Simulation summary

Task: estimate the r2SCAN+rVV10 result for Rb2RaO2 (P21/c).
Answer: mean Bader basin volume V_Bader of Rb 27.5 Å³, mean Bader basin volume V_Bader of Ra 31.3 Å³ and mean Bader basin volume V_Bader of O 20.8 Å³

Q: What does r2SCAN meta-GGA give for Li3VO4·6H2O (R3, #146)?
A: The 15 component of the elastic stiffness tensor in Voigt notation is 2.8 GPa.

Task: estimate the r2SCAN meta-GGA result for Rb5SbO5 (C2, #5).
Answer: B/G ratio 2.39, vl 3.20 km/s, transverse wave speed cT 1.66 km/s, average sound velocity 1.86 km/s, θD 199 K and minimal lattice thermal conductivity (k_min) 0.47 W/m-K

Task: estimate the r2SCAN meta-GGA result for Sc2Ru3Zn (R-3m).
Answer: interband part of Im ε(ω) at a photon energy of 0.5 eV 81, interband part of Im ε(ω) at a photon energy of 0.75 eV 61, interband part of Im ε(ω) at a photon energy of 1 eV 51, interband part of Im ε(ω) at a photon energy of 1.25 eV 40, interband part of Im ε(ω) at a photon energy of 1.5 eV 38 and interband part of Im ε(ω) at a photon energy of 2 eV 25

Task: estimate the r2SCAN meta-GGA result for FePS (Pmn21, #31).
Answer: mean Bader basin volume V_Bader of Fe 9.4 Å³, mean Bader basin volume V_Bader of P 14.8 Å³ and mean Bader basin volume V_Bader of S 16.2 Å³

Q: What does r2SCAN meta-GGA give for Pt4YCa (F-43m, #216)?
A: The Ca 3d projected DOS at the Fermi level (states/eV per Ca atom) is 0.28, the Y 4d projected DOS at the Fermi level (states/eV per Y atom) is 0.68 and the Pt 5d projected DOS at the Fermi level (states/eV per Pt atom) is 0.54.

Task: estimate the r2SCAN meta-GGA result for BaCrThN4 (P21/m).
Answer: nearest-neighbour Cr–N distance 1.71 angstrom, nearest-neighbour Th–N distance 2.42 angstrom and nearest-neighbour Ba–N distance 2.87 angstrom

Task: estimate the r2SCAN+U result for Cr2Ti3VP6O24 (P1, #1).
Answer: heat of formation -2.66 eV per atom

Task: estimate the r2SCAN meta-GGA result for Fe5Zr4Hf (P4/mmm, #123).
Answer: electric field gradient Vzz at Hf 5.14 ×10²¹ V/m², EFG asymmetry (Hf) 0.00, magnitude of CQ(Hf) 419 MHz and highest nuclear quadrupole resonance frequency of hafnium 89.7 MHz

Q: What does r2SCAN meta-GGA give for PtCoTi2 (P4/mmm, #123)?
A: The μ_Ti is -0.39 μ_B, the μ_Co is 1.39 μ_B and the μ_Pt is -0.10 μ_B.

Task: estimate the r2SCAN meta-GGA result for SnDyGe (Cmcm, #63).
Answer: interband part of Im ε(ω) at a photon energy of 0.5 eV 57, interband part of Im ε(ω) at a photon energy of 0.75 eV 38, interband part of Im ε(ω) at a photon energy of 1 eV 23, interband part of Im ε(ω) at a photon energy of 1.25 eV 21, interband part of Im ε(ω) at a photon energy of 1.5 eV 20 and interband part of Im ε(ω) at a photon energy of 2 eV 17

Q: What does r2SCAN meta-GGA give for Ta3Cu3N (Fd-3m)?
A: The nearest-neighbour Ta–N distance is 2.12 angstrom and the smallest copper–copper separation d_min is 2.46 angstrom.